[Hartree-Fock] La2SeSPo in Cm (remark: doubtful: it includes the strain energy of another functional's geometry): E_mix (ref. La₂S₂Po and La₂Se₂Po, both P3̄m1) = 13.70 meV/atom